DFT results

crystal; system; method; result
[VOF₅]2− in water; octahedral, singlet; ωB97M-V/SMD//B3LYP-D4 with no outer waters; "IAO net charge q(V) 1.65 e; ⟨q_IAO⟩ of the F ligands -0.63 e; IAO atomic charge of the oxido ligand -0.50 e"
[VO(H₃SiO₄)(OH)(H₂O)₃]+ in water; "distorted octahedral, singlet, ligand bound by 1 O, protonated at O ×3; ligand, in any protonation state: silicate"; ωB97M-V/SMD//B3LYP-D4 with no outer waters; "IAO net charge q(V) 1.50 e; H₃SiO₄ ligand charge (IAO) -0.34 e; average intrinsic atomic orbital (IAO) charge per coordinated water molecule 0.16 e; intrinsic atomic orbital (IAO) charge of the hydroxo ligand -0.27 e; IAO atomic charge of the oxido ligand -0.37 e; partial charge on the most positive H atom from intrinsic atomic orbital analysis 0.450 e"
[VF₃(H₂O)₃]+ in water; octahedral, doublet; ωB97M-V/SMD//B3LYP-D4 with no outer waters; "IAO net charge q(V) 1.71 e; ⟨q_IAO⟩ of the F ligands -0.47 e; average intrinsic atomic orbital (IAO) charge per coordinated water molecule 0.23 e; partial charge on the most positive H atom from intrinsic atomic orbital analysis 0.459 e; spin population ρs(V) 0.99"
[VOF₂(H₂O)₃] species in an aqueous medium; distorted octahedral, doublet; ωB97M-V/SMD//B3LYP-D4 with no outer waters; "IAO net charge q(V) 1.48 e; ⟨q_IAO⟩ of the F ligands -0.67 e; IAO atomic charge of the oxido ligand -0.58 e; average intrinsic atomic orbital (IAO) charge per coordinated water molecule 0.15 e; partial charge on the most positive H atom from intrinsic atomic orbital analysis 0.440 e; spin population ρs(V) 1.08"
[VO(C₂O₄)(OH)(H₂O)₂] species in an aqueous medium; "distorted octahedral, singlet, ligand bound by 2 carboxyl O; ligand, in any protonation state: oxalate"; ωB97M-V/SMD//B3LYP-D4 with no outer waters; "IAO net charge q(V) 1.49 e; intrinsic atomic orbital charge on the oxalate ligand -1.21 e; average intrinsic atomic orbital (IAO) charge per coordinated water molecule 0.17 e; intrinsic atomic orbital (IAO) charge of the hydroxo ligand -0.25 e; IAO atomic charge of the oxido ligand -0.37 e; partial charge on the most positive H atom from intrinsic atomic orbital analysis 0.455 e"
[VF₇]2− in water; pentagonal bipyramidal, singlet; ωB97M-V/SMD//B3LYP-D4 with no outer waters; "IAO net charge q(V) 1.80 e; ⟨q_IAO⟩ of the F ligands -0.54 e"
VO₂(C₄H₄O₆)(H₂O)⁻ (aq); "distorted trigonal bipyramidal, singlet, ligand bound by 1 alcohol O and 1 carboxyl O, protonated at alcohol O and carboxyl O; ligand, in any protonation state: L-tartrate"; ωB97M-V/SMD//B3LYP-D4 with no outer waters; "IAO net charge q(V) 1.42 e; intrinsic atomic orbital charge on the L-tartrate ligand -1.24 e; aqua ligand charge (IAO) 0.18 e; average partial charge on an oxo oxygen atom from intrinsic atomic orbital analysis -0.68 e; partial charge on the most positive H atom from intrinsic atomic orbital analysis 0.443 e"
aqueous [VO(OH)3]; tetrahedral, singlet; ωB97M-V/SMD//B3LYP-D4 with no outer waters; "IAO net charge q(V) 1.52 e; mean IAO fragment charge per hydroxido ligand -0.34 e; IAO atomic charge of the oxido ligand -0.51 e; partial charge on the most positive H atom from intrinsic atomic orbital analysis 0.428 e"
[VF₅(H₂O)]2− in water; octahedral, triplet; ωB97M-V/SMD//B3LYP-D4 with no outer waters; "IAO net charge q(V) 1.54 e; ⟨q_IAO⟩ of the F ligands -0.73 e; aqua ligand charge (IAO) 0.11 e; partial charge on the most positive H atom from intrinsic atomic orbital analysis 0.426 e; spin population ρs(V) 1.90"
[VOCl(OH)(H₂O)₃]+ in water; distorted octahedral, singlet; ωB97M-V/SMD//B3LYP-D4 with no outer waters; "IAO net charge q(V) 1.40 e; Cl ligand charge (IAO) -0.41 e; average intrinsic atomic orbital (IAO) charge per coordinated water molecule 0.18 e; IAO atomic charge of the oxido ligand -0.33 e; intrinsic atomic orbital (IAO) charge of the hydroxo ligand -0.21 e; partial charge on the most positive H atom from intrinsic atomic orbital analysis 0.454 e"
aqueous [VO2Cl(OH)]⁻; tetrahedral, singlet; ωB97M-V/SMD//B3LYP-D4 with no outer waters; "IAO net charge q(V) 1.32 e; Cl ligand charge (IAO) -0.53 e; average partial charge on an oxo oxygen atom from intrinsic atomic orbital analysis -0.69 e; intrinsic atomic orbital (IAO) charge of the hydroxo ligand -0.42 e; partial charge on the most positive H atom from intrinsic atomic orbital analysis 0.412 e"
[VO₂(H₂O)₄]+ in water; distorted octahedral, singlet; ωB97M-V/SMD//B3LYP-D4 with no outer waters; "IAO net charge q(V) 1.41 e; average intrinsic atomic orbital (IAO) charge per coordinated water molecule 0.17 e; average partial charge on an oxo oxygen atom from intrinsic atomic orbital analysis -0.55 e; partial charge on the most positive H atom from intrinsic atomic orbital analysis 0.450 e"
[VOCl(OH)(H₂O)₂] species in an aqueous medium; distorted trigonal bipyramidal, doublet; ωB97M-V/SMD//B3LYP-D4 with no outer waters; "IAO net charge q(V) 1.35 e; Cl ligand charge (IAO) -0.62 e; IAO atomic charge of the oxido ligand -0.59 e; average intrinsic atomic orbital (IAO) charge per coordinated water molecule 0.19 e; intrinsic atomic orbital (IAO) charge of the hydroxo ligand -0.52 e; partial charge on the most positive H atom from intrinsic atomic orbital analysis 0.445 e"
VO₂(C₂H₃O₂)(OH)⁻ (aq); "tetrahedral, singlet, ligand bound by 1 carboxyl O; ligand, in any protonation state: acetate"; ωB97M-V/SMD//B3LYP-D4 with no outer waters; "IAO net charge q(V) 1.42 e; intrinsic atomic orbital charge on the acetate ligand -0.59 e; average partial charge on an oxo oxygen atom from intrinsic atomic orbital analysis -0.70 e; intrinsic atomic orbital (IAO) charge of the hydroxo ligand -0.43 e; partial charge on the most positive H atom from intrinsic atomic orbital analysis 0.411 e"
VO₂(H₂PO₄)(OH)⁻ (aq); "tetrahedral, singlet, ligand bound by 1 phosphoryl O, protonated at phosphoryl O ×2; ligand, in any protonation state: phosphate"; ωB97M-V/SMD//B3LYP-D4 with no outer waters; "IAO net charge q(V) 1.44 e; H₂PO₄ ligand charge (IAO) -0.65 e; average partial charge on an oxo oxygen atom from intrinsic atomic orbital analysis -0.69 e; intrinsic atomic orbital (IAO) charge of the hydroxo ligand -0.41 e; partial charge on the most positive H atom from intrinsic atomic orbital analysis 0.440 e"
[VOCl(OH)₃]2− in water; distorted trigonal bipyramidal, doublet; ωB97M-V/SMD//B3LYP-D4 with no outer waters; "IAO net charge q(V) 1.36 e; Cl ligand charge (IAO) -0.73 e; mean IAO fragment charge per hydroxido ligand -0.62 e; IAO atomic charge of the oxido ligand -0.77 e; partial charge on the most positive H atom from intrinsic atomic orbital analysis 0.367 e; spin population ρs(V) 1.08"
aqueous [VCl6]⁻; octahedral, singlet; ωB97M-V/SMD//B3LYP-D4 with no outer waters; "IAO net charge q(V) 1.05 e; ⟨q_IAO⟩ of the Cl ligands -0.34 e"